Calculated properties

| Compound | Space group | Case | Theory | Remark | Result |
|---|---|---|---|---|---|
| Be-doped polar orthorhombic HfO₂ (Pca2₁) with Be on 3.12% of cation sites and charge-compensating vacancies on 1.56% of O sites | - | ε = +2% (biaxial), (001) film, Hf₃₁BeO₆₃ SQS supercell, uniform P reversal, oxygen moving across the cation planes via a Pbcm structure | r2SCAN+rVV10 | - | volume per cation site at the transition state 32.69 Å^3; theoretical Eg (at the transition state) 3.50 eV |
| chlorine-modified α-quartz SiO₂(0001), obtained from the bare siloxane-terminated surface by replacing 0.7 O/nm² with 2 Cl apiece | - | reaction O(surface) + 2 HCl(g) → 2 Cl(surface) + H2O(g), periodic surface cell, 1.44 nm² in area | (RPA+rSE)@PBEsol//r2SCAN+rVV10 | not checked against measurements; a rebuilt layer, which a real surface needn't reach | mean energy of reaction for building up this coverage from zero 0.24 eV |
| cleavage of the W–O bond by HF in water for the WO₂(OH)-OWO₂OH cluster model of WO₃ | - | 6 additional explicit water molecules, 1 M etchant, alternative to the lowest pathway found, incoming group binds to the metal first | r2SCAN-D4/SMD//B3LYP-D4 | this method missed its lab check; the vibrations don't confirm a saddle; the metal has fewer neighbors than in many solids, so may react far more easily than its film; the metal may hold too few waters; ωB97M-V's barriers on metals are below measured ones; forms with a further bridge, which can be much lower, were left out | activation free energy at 25 °C (largest rise from the reactants or any earlier minimum) 65.9 kJ/mol |
| amorphous LaAlO3 | - | reaction La-O + H2 → La-H + H-O of one molecule with one La-O bond, at one 2.64 Å bond picked as typical, with the attacked La bonded to 7 O, and the leaving O to 2 Al and 1 La at angles of 92° and 113° to the bond | r2SCAN+rVV10 | barely checked against measurements; a learned potential made the glass; other bonds change too; probably about 0.2 eV too low, to judge by coupled cluster on molecules; the search is unsure in glasses with a metal; the attacked bond doesn't fully break | relative TS energy ΔETS (w.r.t. the gas-phase reactant and guest-free glass) 1.85 eV; barrier height from the molecule's lowest-energy configuration adjacent to the bond 1.73 eV |
| adsorbate-free cubic-phase TaN(100) with structural distortion | - | N atom (in C12H30N4W; bonded to 2 C and W) of reacted W(NtBu)2(NMe2)2 (split into C10H24N3W (on N and Ta) and C2H6N (on Ta)), surface concentration Γ = 0.65 nm⁻² | r2SCAN on r2SCAN+rVV10 geometries | the thin slab distorts; the surface is metastable, as it has a lower form; other products may be lower | ground-state q_Bader(N) -1.23 e |
| 4H-SiC | P63mc | Mg on Si's site next to a vacancy of C, 4H polytype, charge -1, Cs symmetry, local vibrational mode: the 3rd highest of 3, mostly of atoms other than the defect's Mg, in a phonon gap | r2SCAN | - | squared amplitude of the normalized mass-weighted eigenvector on a C atom 2.12 Å from the defect Mg 0.22; fraction of the mode's kinetic energy on a C atom 2.09 Å from the defect's Mg atom (larger fraction of 2 such atoms) 0.17; kinetic energy fraction of the mode localized on the smaller contributor of the 2 C neighbors at 2.09 Å from the defect Mg 0.12; normalised kinetic energy distribution (KED) weight of the C atom contributing more to the mode out of 2 nearby 0.06; normalised kinetic energy distribution (KED) weight of the C atom contributing less to the mode out of 2 nearby 0.06; KE(defect Mg)/KE(mode) 0.05 |
| MgO (magnesium monoxide) | - | Pt dopant on a Mg site, charge +1, spin 1/2, about D4h symmetry, nucleus: O with 1 Pt at 2.06 Å and 5 Mg at 2.13 to 2.18 Å, 2.06 Å from the atom with the most spin, mean of 4 alike | HSE06 | - | smallest-magnitude principal value of the ¹⁷O hyperfine tensor -5.84 MHz; ¹⁷O principal hyperfine coupling constant (middle by magnitude) -6.00 MHz; ¹⁷O A-tensor eigenvalue of largest magnitude -14.2 MHz; core spin-polarisation contribution to A_iso(¹⁷O) 1.37 MHz |
| amorphous Ga-Zn mixed oxide with a molar Ga-to-Zn ratio of 2:1 | - | O atom (bonded to 3 Ga at 1.84 to 1.91 Å), pristine, quenched model 3 | HSE06 on r2SCAN geometries | such values missed their lab check; a learned potential made the glass | ¹⁷O quadrupolar coupling constant C_Q 5.03 MHz |
| reaction Ti(CH3CH(CH2)CH3)CpCl2* → Ti(CH3C(CH2)CH3)CpCl2* + H* on Al-terminated γ-TiAl(110) | - | - | rev-vdW-DF2 | this method missed its lab check; the barrier may be far too high, as the path may not begin at the reactant's lowest pose; further bonds break past the saddle | forward barrier Ea,fwd, referenced to the adsorbed reactant 0.67 eV |
| α-Ga₂O₃ (R-3c) doped with Ti on 6.25% of the Ga sites (2.6×10²¹ cm⁻³) | - | neutral-dopant supercell, cell held at the pristine r2SCAN lattice, point symmetry 1 at the site, spin-orbit coupling omitted | r2SCAN | not checked against measurements; another form is close in energy, and other methods may prefer it | mean energy of the second-lowest majority-spin Ti d level in the conduction band above the valence band edge 4.80 eV; lower edge of the second-lowest majority-spin Ti d resonance in the conduction band relative to the valence band maximum 4.70 eV; top of the next-to-lowest majority-spin-channel Ti d band inside the conduction band, referenced to the VBM 5.08 eV; filling fraction of the second-lowest Ti d level in the conduction band for the majority spin 0.0 %; on-site Ti contribution to the second-lowest majority-channel Ti d state in the conduction band 84 % |
| Cu at the coincidence interface of Rh(111) with TiN(001) | - | one solute atom per 1.00 nm², matched at 16:11 surface cells, rotated by 4.3°, TiN strained by 2.4% and -0.8% | RPBE | not checked against measurements; an idealized interface, with no sites tried inside the TiN | E_seg,min (from a bulk Rh substitutional site, negative if bound) -0.22 eV |
| zinc-blende ZnS | - | vacancy on the Zn sublattice, overall spin moment 1 μB when the defect charge is -1, 0 μB when it is -2 | r2SCAN + one-dimensional multiphonon theory with HSE06 coupling | one charge is never the lowest (negative U); less sure for a partly filled level; from an extrapolated curve; other routes probably dominate; such values missed their lab check badly, and real capture can be far faster | hole capture cross section by direct multiphonon emission at 300 K for the defect in charge state -2 5.6e-17 cm² |
| cleavage of the Si–H bond in the silicon cluster model SiH(SiH₃)₂–H by HF in aqueous solution | - | 1 M etchant, 2 more waters treated explicitly, direct channel with no intermediate adduct, distinct from the lowest-lying path found | DLPNO-CCSD(T)/CBS//B3LYP-D4 plus ωB97M-V/SMD solvation | this method missed its lab check | activation free energy at 25 °C (largest rise from the reactants or any earlier minimum) 142.2 kJ/mol |
| amorphous Ga-Zn oxide (Ga:Zn = 1:5) | - | Zn atom (bonded to 4 O and 1 H; to 5 O without the defect; 2.09 Å from the defect) at an O vacancy holding one H (charge +1; as H on metal; the missing O was bonded to 1 Ga and 3 Zn; nearest metals Zn at 1.7 Å, Zn at 2.1 Å, Zn at 2.2 Å, Ga at 3.0 Å and Zn at 3.4 Å) | r2SCAN | such values missed their lab check; a learned potential made the glass | ⁶⁷Zn C_Q 17.3 MHz; quadrupolar asymmetry 0.75 |
| perovskite SrTiO₃:Ca (4 Ca_Sr per 8 f.u.) | - | pseudomorphic (111) film on SrRuO₃, one SQS supercell, P1 symmetry | r2SCAN+rVV10 | not checked against measurements | mean in-plane stress (positive for tension) 3.8 GPa; biaxial strain (positive = tensile) 1.09 % |
| elementary step HCOOH* → CHOH* + O* on CH₂CHCH₂-covered Ir(111) with 2.9 preadsorbed CH₂CHCH₂ per nm² | - | slab area 1.03 × 10⁻¹⁴ cm² per cell | r2SCAN+rVV10//rev-vdW-DF2 | the same calculation in rev-vdW-DF2 missed its lab check on clean surfaces' barriers; any barrier to entering the layer is left out | transition-state energy relative to the gas-phase reactant 0.08 eV |
| unsupported 8-cation-layer (011) slab cleaved from ferroelectric o-ZrO₂ (Pca21) | - | polar axis along c, 2 H₂O adsorbed on each surface per 38 Å² cell | r2SCAN on r2SCAN+rVV10 geometries | the same calculation in r2SCAN+rVV10 missed its lab check; includes the effect of the field from its faces' net charge; the bare film is only metastable; it may have no barrier to the lower form; only metastable | adsorption energy per H₂O relative to the bare film (negative if favorable) -1.578 eV |
| Zr(NMe2)4 adsorbed on hydroxylated β-Ga2O3(010), with 5.8 terminal OH and 5.8 bridging OH per nm² | - | coverage 0.73 per nm², reacted: ZrC8H26N4 (with H2 from the surface, on O) | HSE06-D3//r2SCAN+rVV10 | not checked against measurements; other products may be lower | reactive adsorption energy from the gas (negative if exothermic) -3.22 eV |
| Ni (nickel) | Fm3̄m | freestanding nanowire (growth direction [110], diameter 0.61 nm), 7 atoms per period | PBEsol | - | maximum atomic magnetic moment 0.76 μB; Σμ_i over all atoms in the 7-atom cell 5.32 μB |
| sapphire (aluminum(III) oxide) | - | Zr-Zn pair (Zr_Al–Zn_Al), charge -1, spin 1/2, about C1 symmetry, nucleus: Al with 6 O at 1.78 to 2.01 Å, 3.64 Å from the atom with the most spin | DD-PBE0 on HSE06 geometries | - | aluminum-27 nuclear quadrupole coupling eQV_zz/h -6.93 MHz; net unpaired spin inside the atomic Voronoi polyhedron 0.004 electrons |
| the gas-phase protolysis AlH(CH3)2 + CH3CH(CH3)OH → AlH(CH3CH(CH3)O)(CH3) + CH4 | - | - | ωB97X-D3(BJ) | - | ΔrS(298 K, 1 bar) -41.6 J/(mol K); ΔZPE_rxn 1.0 kJ/mol |
| C interstitial near the interface of SiO₂ on both c-plane faces of 4H-SiC (model no. 3) | - | Si-face (0001) 4H-SiC/a-SiO₂ interface 1, 4.8 Å on the SiO₂ side, bonded to 1 O + 1 Si in the +2 state and to 1 O + 2 Si in the -2 state | HISS | one site in one model; shallow levels aren't counted; includes a wider rearrangement of the stack; the defect moves or rebonds away from this site; its depth differs with its charge | thermodynamically stable charge state with EF at the 4H-SiC valence band maximum 2 e; thermodynamically stable charge state with the Fermi level at the 4H-SiC CBM 0.00 e |
| amorphous multicomponent oxide with In, Ga and Zn cations in a mole ratio of 1:1:2 | - | In atom (bonded to 5 O; 2.96 Å from the defect) at an O vacancy with one H 3.1 Å away (charge -1; as H on metal; the missing O was bonded to 2 Ga and 1 Zn; the metals nearest to the vacant site are In at 1.8 Å, Zn at 2.1 Å, Ga at 2.7 Å, In at 3.0 Å and Ga at 3.1 Å) | HSE06 on r2SCAN geometries | such values missed their lab check, which had only other elements; a learned potential made the glass; it may ionize in a larger cell; metals trap two of the electrons, and in HSE06 such forms are almost never as stable as charge +1; the sign means little, as η is near 1 | C_Q (e²qQ/h) of ¹¹⁵In -247 MHz |
| reaction Ti(CH3)2Cp2* → Ti(CH3)2(Cp)* + (Cp)* on Si-terminated C54-TiSi2(111) precovered with 3.9 N(CH3)2 per nm² | - | slab area 1.82 × 10⁻¹⁴ cm² per cell | rev-vdW-DF2 | this method missed its lab check on clean surfaces' barriers; the search may have missed a lower arrangement of the layer; a lower path may have been missed; only an estimate, as no saddle converged | forward barrier Ea,fwd, referenced to the adsorbed reactant 3.06 eV; transition-state energy relative to the gas-phase reactant 2.50 eV |